Calculated properties

compound	symmetry	case	theory	remark	result
trigonal In5GaTe4Se2	P3m1	neutral point defect V(Te) (site 4 of 4), 36-atom cell, from the pure elements	DFT-PBEsol	-	defect formation energy 1.25 eV
orthorhombic In7Sn5	Pmm2	point defect Zn(Sn) (next to 6 In and 6 Sn), 1 in 15	DFT-PBEsol	-	density of states within about 0.4 eV of the Fermi level 0.456 states/eV per atom
NbIr	P21/m	-	DFT-PBEsol	-	energy of formation -0.52 eV per atom
hexagonal La2PdNiSb2	P-6m2	-	DFT-PBEsol	-	density of states within about 0.2 eV of the Fermi level 0.590 states/eV per atom
tetragonal dichromium boride (Cr2B)	I4/mcm	point defect Cu(Cr), 1 in 16	DFT-r2SCAN	-	lattice constant a 5.117 Å; lattice constant c 4.237 Å; mean distance from the doped site to its 15 nearest neighbours 2.523 Å; change in volume per atom 0.125 %
monoclinic In7GaSe6S2	Pm	neutral point defect O(i), 32-atom cell, from the pure elements	DFT-r2SCAN	doubtful: it includes the strain energy of another functional's geometry	defect formation energy -2.28 eV
tetragonal BaPdSiGe2	I4mm	-	DFT-HSE06	-	density of states within about 0.2 eV of the Fermi level 0.344 states/eV per atom
trigonal Ag2Cu	P-3m1	-	HSE12s	-	density of states within about 0.4 eV of the Fermi level 0.227 states/eV per atom
CsKZn2As2	P-3m1	(11-20) surface, 6.3 Å film	DFT-PBEsol	-	calculated smallest direct gap 0.894 eV
orthorhombic LaIrIn2	Cmcm	-	r²SCAN+SOC	doubtful: it includes the strain energy of another functional's geometry	energy of formation -0.69 eV per atom
monoclinic Fe2Te3Se	Pm	neutral point defect Se(Te) (site 2 of 3), 24-atom cell	DFT-HSE06	-	mean outward shift of the defect site's first shell of neighbours -0.061 Å; largest shift of a host atom 0.096 Å
orthorhombic SrSi6	Cmcm	point defect Ni(Si) (site 2 of 3), 1 in 36	DFT-PBEsol	-	substitution energy -1.11 eV